Calculated properties

the reaction MoCp2Cl2* → MoCp2Cl* + Cl* on Mo(110) precovered with 5.7 CH3 per nm², 1.75 nm² cell | harmonic transition-state theory on r2SCAN+rVV10//rev-vdW-DF2 (remark: the same calculation in rev-vdW-DF2 missed its lab check on clean surfaces' barriers; any barrier to entering the layer is left out; may be too fast, as any rise to the separated fragments isn't counted) | log10 of the reaction probability per collision from the gas (300 °C, if the layer doesn't block it): 0.0
RhH(CO)4(a) → Rh(CO)4(a) + H(a) on the Rh(111) surface with a preadsorbed hydrogen density of 9.9 atoms/nm², surface cell area 1.01 nm² | harmonic transition-state theory on RPBE//rev-vdW-DF2 (remark: may be too fast, as any rise to the separated fragments isn't counted) | log10 of the reaction probability per collision from the gas (300 °C, if the layer doesn't block it): 0.0
RuOF4(ads) → RuF4(ads) + O(ads) on Ru(0001) at a Zn precoverage of 15.7 nm⁻², surface cell area 1.02 nm² | harmonic transition-state theory on RPBE//rev-vdW-DF2 (remark: the barrier may be far too high, as the path may not begin at the reactant's lowest pose; may be too fast, as any rise to the separated fragments isn't counted) | log10 of the reaction probability per collision from the gas (300 °C): 0.0
Ir(acac)3* → Ir(CH3C(O)CC(CH3)O)(acac)2* + H* on Zn-modified Ir(111) (Zn coverage 15.5 nm⁻²), 1.61 nm² cell, acac: acetylacetonate | harmonic transition-state theory on RPBE//rev-vdW-DF2 (remark: the barrier may be too high, as the path starts above the reactants' lowest state; may be too fast, as any rise to the separated fragments isn't counted) | log10 of the reaction probability per collision from the gas (300 °C): -49.0
reaction Ti(CH3)2Cp2* → Ti(CH2)(CH3)Cp2* + H* on Si-terminated C54-TiSi2(111) precovered with 8.8 Cl per nm², surface cell area 1.82 nm² | harmonic transition-state theory on rev-vdW-DF2 (remark: this method missed its lab check on clean surfaces' barriers; the barrier may be far too high, as the path may not begin at the reactant's lowest pose; the surface itself rearranges; counts from the reactant's rearranged layer; the top may be too high, as its layer is in a higher form than the reactant's; may include a further rebuilding of the surface; only an estimate, as no saddle converged; may be too fast, as any rise to the separated fragments isn't counted) | log10 of the reaction probability per collision from the gas (300 °C, if the layer doesn't block it): -24.1